The reaction [C4H9S]* + Hf(NO3)4 → NO3* + [C4H9S]Hf(NO3)3 at a full inhibitor layer of butanethiol (bound by BuSH + OH* → C4H9S* + H2O; 3.3 per nm²), less one molecule per cell, on amorphous HfO2 with 6.7 OH per 100 Å² of surface (supercell area of 1.19 nm²) was studied in optB88-vdW//r2SCAN+rVV10 (remark: not checked against measurements; one patch of a glass that a learned potential made), where its reaction energy between isolated reactants and isolated products equals 0.98 eV.

The reaction C4H7O2* + H2 → nPrCOOH + H* at a full inhibitor layer of butanoic acid (bound by nPrCOOH + OH* → C4H7O2* + H2O; 3.4 per nm²) on amorphous SiO2 with 4.1 OH per 100 Å² of surface (supercell area of 1.45 nm²) was studied in ωB97M-V//r2SCAN+rVV10 (remark: r2SCAN+rVV10 missed its lab check on layers' densities and losses; one patch of a glass that a learned potential made; the slab has a lower form), where its ΔE_rxn (separated reactants → adsorbed products) equals 0.53 eV, its reaction energy between isolated reactants and isolated products equals 1.49 eV and its by-product desorption energy equals 0.96 eV.

Within optB88-vdW//r2SCAN+rVV10, the reaction Ru(CO)3(dmbd·H)* + H2 → Ru(CO)2(dmbd·H)(H2)* + CO on TiN(111), with a full layer of O in the places of the next N, and H on one O in three, carrying the product of O-H* + Ru(dmbd)(CO)3 → O-Ru(CO)3(dmbd·H)* (supercell area of 0.93 nm²) (remark: not checked against measurements; a structure isn't fully relaxed) is found to have a ΔE_rxn (separated reactants → adsorbed products) of 0.35 eV and a by-product desorption energy of 0.39 eV.

The reaction Ru(tmm)(CO)3 → Ru(tmm)(CO)2* + CO* (Ru(tmm)(CO)3 = tricarbonyl(trimethylenemethane)ruthenium) at a full inhibitor layer of 1,3-diisopropylimidazol-2-ylidene (bound by IiPr → C9H15N2* + ½ H2; 1.9 per nm²) on bare (0001) face of ruthenium (supercell area of 1.57 nm²) was studied in r2SCAN+rVV10 (remark: not checked against measurements; a spectator ligand has slipped on or left its metal; the inhibitors move aside, over an unknown barrier), where its ΔE_rxn (separated reactants → adsorbed products) equals -0.17 eV.

Within rev-vdW-DF2//r2SCAN+rVV10, the reaction Hf(NMe2)4 → Hf(NMe2)3* + NMe2* (Hf(NMe2)4 = tetrakis(dimethylamido)hafnium) at a full inhibitor layer of pyridine (bound by pyridine → C5H4N* + H*; 2.0 per nm²) on amorphous MoO3, OH coverage 4.1 nm⁻² (native MoOx model) (supercell area of 1.46 nm²) (remark: not checked against measurements; a structure isn't fully relaxed; a surface atom is drawn up, over an unknown barrier; one patch of a glass that a learned potential made) is found to have a ΔE_rxn (separated reactants → adsorbed products) of -1.53 eV.

The reaction RuO4 → RuO3* + O* (opening one of the surface's Si-Si bonds, with one of its O inserted into a bond of the surface) on Cl-terminated Si(100)-(2×1), one Cl per surface dimer atom (supercell area of 1.18 nm²) was studied in r2SCAN+rVV10 (remark: not checked against measurements; a structure isn't fully relaxed; the product isn't quite the equation's), where its ΔE_rxn (separated reactants → adsorbed products) equals -4.23 eV.

The reaction [C4H9O3P]H* + MoO2Cl2 → [C4H9O3P]MoO2Cl* + HCl at a full inhibitor layer of butylphosphonic acid (bound by BuPO3H2 → PC4H10O3* + ½ H2; 4.8 per nm²) on bare (111) face of platinum (supercell area of 1.67 nm²) was studied in rev-vdW-DF2//r2SCAN+rVV10 (remark: not checked against measurements; a chelated product may be lower), where its ΔE_rxn (separated reactants → adsorbed products) equals 0.28 eV and its reaction energy between isolated reactants and isolated products equals 0.55 eV.

Within optB88-vdW//r2SCAN+rVV10, the reaction MoCl5 → MoCl4* + Cl* at a full inhibitor layer of 3-hexyne (bound by hexyne + H* → C6H11*; 2.7 per nm²) on a-WO3 with 4.1 OH/nm² (W native oxide model) (supercell area of 1.46 nm²) (remark: not checked against measurements; one patch of a glass that a learned potential made) is found to have a ΔE_rxn (separated reactants → adsorbed products) of -1.06 eV.

The reaction Co(CO)3(NO) → Co(CO)3* + NO* at a full inhibitor layer of aniline (bound by aniline → C6H6N* + ½ H2; 5.4 per nm²), less one molecule per cell, on bare Cu(111) (1.48 nm² cell) was studied in r2SCAN+rVV10 (remark: not checked against measurements), where its ΔE_rxn (separated reactants → adsorbed products) equals 0.74 eV.

Within optB88-vdW//r2SCAN+rVV10, the reaction SiH3(NiPr2) → SiH2(NiPr2)* + H* (SiH3(NiPr2) = (diisopropylamino)silane) at a full inhibitor layer of aniline (bound by aniline → C6H6N* + ½ H2; 2.7 per nm²) on bare (110) face of tungsten (supercell area of 1.48 nm²) (remark: not checked against measurements) is found to have a ΔE_rxn (separated reactants → adsorbed products) of -1.33 eV.

The reaction Ru(EtCp)2 → C14H17Ru* + H* (by C-H scission; Ru(EtCp)2 = bis(ethylcyclopentadienyl)ruthenium) on Co(0001), with a full layer of H in fcc hollows (0.84 nm² cell) was studied in optB88-vdW//r2SCAN+rVV10 (remark: not checked against measurements), where its ΔE_rxn (separated reactants → adsorbed products) equals 0.91 eV.

The reaction MoF6 → MoF5* + F* at a full inhibitor layer of acetylacetone (enol) (bound by Hacac → C5H7O2* + ½ H2; 3.3 per nm²) on bare (110) face of molybdenum (supercell area of 1.54 nm²) was studied in rev-vdW-DF2//r2SCAN+rVV10 (remark: not checked against measurements; a product has no bond to the surface, and might desorb), where its ΔE_rxn (separated reactants → adsorbed products) equals -1.15 eV.